First-principles data

YPaH6 (Pm-3); r2SCAN; density 7.55 g/cm³; energy above competing phases 62 meV/atom; cohesive energy 3.57 eV/atom; states at Fermi level 0.46 per eV per atom
YRhGeH2 (P63/mmc); r2SCAN; density 6.94 g/cm³; energy above competing phases 35 meV/atom; cohesive energy 4.36 eV/atom; states at Fermi level 0.48 per eV per atom
orthorhombic Nd$_{14}$Ti$_{15}$O$_{39}$S$_{12}$ (Pmm2, orthorhombic); r2SCAN; density 5.09 g/cm³; energy above competing phases 20 meV/atom
monoclinic NaSbP$_{2}$Se$_{6}$ (P2$_{1}$, monoclinic); r2SCAN; density 4.21 g/cm³; energy above competing phases 10 meV/atom; cohesive energy 2.95 eV/atom
tetragonal nickel palladium gallium arsenide (Ni$_{4}$PdGaAs) (P4/mmm, tetragonal); r2SCAN; density 9.14 g/cm³; energy above competing phases 20 meV/atom; cohesive energy 4.37 eV/atom; states at Fermi level 0.14 per eV per atom
NbMoO5Br (Cm); r2SCAN+rVV10; density 4.72 g/cm³; energy above competing phases 64 meV/atom; cohesive energy 5.75 eV/atom
BaMg2In2 (I4/mmm); r2SCAN+rVV10; density 4.68 g/cm³; energy above competing phases -20 meV/atom; cohesive energy 2.65 eV/atom; states at Fermi level 0.43 per eV per atom
monoclinic C$_{3}$SeCl (P2/c, monoclinic); r2SCAN+D4; density 2.80 g/cm³; energy above competing phases 363 meV/atom
HfMoC2 (R-3m); r2SCAN; density 10.99 g/cm³; energy above competing phases 102 meV/atom; cohesive energy 7.33 eV/atom; states at Fermi level 0.31 per eV per atom
monoclinic AgSbBr$_{4}$ (P2/c, monoclinic); r2SCAN+rVV10; density 4.95 g/cm³; energy above competing phases 32 meV/atom; cohesive energy 2.54 eV/atom
Dy2 Pb1 S8 Si2 (C2/c); r2SCAN; density 4.74 g/cm³; energy above competing phases 9 meV/atom [experimental value: Dy2 Pb1 S8 Si2 (R-3c): density = 4.777 g/cm³ (powder, calculated from X-ray cell)]
monoclinic lead titanium oxide (Pb$_{3}$TiO$_{6}$) (Pm, monoclinic); r2SCAN; density 8.53 g/cm³; energy above competing phases 41 meV/atom; cohesive energy 4.80 eV/atom
CaGaGe (P63/mmc); r2SCAN; density 4.56 g/cm³; energy above competing phases -22 meV/atom; cohesive energy 3.55 eV/atom; states at Fermi level 0.23 per eV per atom
cubic Ti-Cu-Ag compound TiCu$_{4}$Ag (F$\bar{4}$3m, cubic); PBE; density 8.32 g/cm³; energy above competing phases 39 meV/atom; cohesive energy 3.69 eV/atom; states at Fermi level 0.90 per eV per atom
VReCo2B2 (Pmn21); r2SCAN; density 10.97 g/cm³; energy above competing phases -3 meV/atom; cohesive energy 6.12 eV/atom; states at Fermi level 0.31 per eV per atom
wolframite-type magnesium molybdate; r2SCAN+rVV10; density 4.73 g/cm³; energy above competing phases -76 meV/atom; cohesive energy 5.73 eV/atom
β-indium(II) selenide; r2SCAN+rVV10; density 5.44 g/cm³; energy above competing phases -41 meV/atom; cohesive energy 3.33 eV/atom [experimental value: density = 5.55 g/cm³ (hexagonal)]
rhombohedral Zr$_{2}$SI$_{2}$ (R$\bar{3}$m, rhombohedral); r2SCAN+rVV10; density 5.82 g/cm³; energy above competing phases 66 meV/atom; cohesive energy 4.91 eV/atom; states at Fermi level 0.35 per eV per atom
trigonal lithium hafnium nitride (Li$_{2}$HfN$_{2}$) (P$\bar{3}$m1, trigonal); r2SCAN; density 7.41 g/cm³; energy above competing phases -111 meV/atom; cohesive energy 5.18 eV/atom
orthorhombic beryllium aluminum fluoride (BeAlF$_{5}$) (Cmc2$_{1}$, orthorhombic); r2SCAN+rVV10; density 2.60 g/cm³; energy above competing phases 18 meV/atom; cohesive energy 5.45 eV/atom
triclinic RbSb$_{2}$(PO$_{4}$)(SO$_{4}$)$_{2}$ (P$\bar{1}$, triclinic); r2SCAN; density 3.86 g/cm³; energy above competing phases -8 meV/atom; cohesive energy 4.49 eV/atom
tetragonal AuPH$_{2}$ (P4$_{2}$22, tetragonal); r2SCAN+rVV10; density 6.20 g/cm³; energy above competing phases -4 meV/atom; cohesive energy 3.07 eV/atom
CdTi2O5 (Cmcm); r2SCAN+rVV10; density 4.85 g/cm³; energy above competing phases 62 meV/atom; cohesive energy 6.01 eV/atom
rhombohedral Zr$_{2}$PCl$_{2}$ (R$\bar{3}$m, rhombohedral); LDA; density 4.66 g/cm³; states at Fermi level 0.26 per eV per atom